Calculated properties

r2SCAN-D4//rev-vdW-DF2 predicts that crystalline Fe(C11H18NS)(C5H5) (molecular crystal, sp. gr. P21/c, Z_prim = 4, one ordered configuration of the disordered crystal) (remark: the same calculation in rev-vdW-DF2 missed its lab check on differences between like compounds) has a static sublimation energy (no vibrations) of 107.3 kJ/mol, a sublimation enthalpy at 298 K (estimated as the static energy minus 2RT) of 102.4 kJ/mol and a D4 dispersion part of the static sublimation energy of 72.5 kJ/mol.

PBEsol on r2SCAN geometries predicts that dissolved Be in hexagonal MoP in P-6m2 (rich limits from the elemental reference phases or the onset of spontaneous vacancy formation, neglecting secondary compound phases) (remark: the same calculation in r2SCAN missed its lab check; this route is in doubt) has an equilibrium activation energy of diffusion by Mo vacancies, from its most stable site (Mo-rich) of 8.82 eV and an equilibrium activation energy of diffusion by Mo vacancies, from its most stable site (P-rich) of 4.63 eV.

B3LYP-D4/C-PCM gives the reaction of H2SO5 with Si(OH)F-Si in aqueous solution (Si-Si bond oxidation, (100)-like edge of a Si10 cage cluster capped with H) (3 more explicit waters, c(etchant) = 1 mol/L, etchant preassembled, oxidation in multiple steps) (remark: this method missed its lab check; a lower path may exist) a Gibbs energy rise at 25 °C (between the two points that set ωB97M-V's barrier) of 61.4 kJ/mol.

HSE06-D3(BJ)//r2SCAN+rVV10 gives the reaction C2H4(g) → C2H4* (addition to dangling bonds; one C atom bonds to each site) at the two atoms of the upper terrace's last dimer (bare Si and bare Si) on stepped silicon (001)-(2×1) surface, rebonded SB edge structure, all other surface sites capped by H (cell cross-section 4.73 nm² parallel to the surface) (remark: not checked against measurements) an adsorption energy before reaction (negative if bound) of -0.52 eV and a reaction energy (from the separated reactants to the product) of -2.42 eV.

DD-PBE0 on r2SCAN geometries predicts that molybdenum interstitial in amorphous As2Se3 (q = +1 e, averaged over the simulation cells) (remark: the same calculation in r2SCAN missed its lab check; a learned potential made the glass; a saddle is unconfirmed; the guest binds to a flaw of the glass in some cells; a lower path may be missing) has a barrier to migrate 10 Å from its lowest site of 2.80 eV.

r2SCAN+rVV10//rev-vdW-DF2 predicts that the reaction MoH2Cp2* + H* → MoHCp2* + H2* on Mo(110) (remark: this method puts whole depositions too far uphill; an adsorbate's ring lies on the surface, and has nearly left its metal) has a reaction energy (each species adsorbed separately) of 0.91 eV.

r2SCAN+rVV10//rev-vdW-DF2 gives the reaction Ru(dmbd)(CO)3* → Ru(CH3C(CH)C(CH2)CH3)(CO)3* + H* on Ru(10-15) precovered with 5.9 O per nm² (1.69 nm² cell, dmbd: 2,3-dimethylbutadiene) (remark: the same calculation in rev-vdW-DF2 missed its lab check on clean surfaces' barriers; the search may have missed a lower arrangement of the layer; the clean surface was searched harder than the layer; it binds differently on the clean surface) an energy of the transition state less that on the clean surface, both relative to the gas of 2.47 eV.

optB88-vdW//rev-vdW-DF2 predicts that the reaction SiI2N(CH3)2* → SiIN(CH3)2* + I* on Si-terminated ZrSi2(021) (axes c < a < b) (remark: not checked against measurements) has a reaction energy (each species adsorbed separately) of -0.87 eV.

HSE06-D3(BJ)//r2SCAN+rVV10 gives the etch step Cl2(g) → Cl (on 1 O and 1 Ti) + Cl (on 1 Ti), with the surface's Ti-O parted (Cl2 breaking its Cl-Cl bond) on bare TiO2 anatase (001) (simulation cell with a 1.28 nm² cross-section parallel to the surface) (remark: not checked against measurements; the surface is metastable, as it has a lower form) a reaction energy (from the separated reactants to the product) of -1.35 eV.

HSE06 on r2SCAN geometries predicts that As on Al's site at the As core of the perfect 60° dislocation in AlAs in F-43m (Burgers vector 1/2⟨110⟩, line along ⟨110⟩, glide plane (111), core structure: glide set, with a 5/7 ring and a single period, one defect per 16.1 Å of line) (remark: not checked against measurements) has a most stable charge state (at the core, Fermi level at mid-gap) of 2 e, a most stable charge state (in the bulk, Fermi level at mid-gap) of 1 e, a transition level above the bulk valence band (+2/+1, in the bulk) of 0.69 eV and a transition level above the bulk valence band (+1/0, in the bulk) of 1.13 eV.

rev-vdW-DF2 predicts that the band of the bend of OH bonded to Ga (the higher in wavenumber of 2 such; one mode per cell) at the reacting site before the step O-H* + SiMe3(NMe2) → O-SiMe3* + HNMe2 on a-InGaZnO4 (6.9 OH/nm²) (cell covering 1.2 square nanometres) (remark: such values missed their lab check in r2SCAN+rVV10; one small patch, and a learned potential made the glass) has a harmonic wavenumber of 872 cm-1.

PBE0-D3(BJ)/SMD//B3LYP-D4 predicts that the wet-etch step in which aqueous H2O2 breaks the Y-O bond of the Y2O3 cluster model YCl2(H2O)-OY(OH)2(H2O) while keeping its own O-O bond (3 extra explicit H2O, [etchant] = 1 M, incoming ligand coordinates to the metal first) (remark: this method missed its lab check; the metal has fewer neighbors than in many solids, so may react far more easily than its film; the metal may hold too few waters; ωB97M-V's barriers on metals are below measured ones; forms with a further bridge, which can be much lower, were left out) has a Gibbs energy barrier at 25 °C (largest rise from the reactants or any minimum reached first) of 37.2 kJ/mol and a log10 of the Eyring rate per bond in s⁻¹ (25 °C, 1 mol/L of etchant) of 6.3.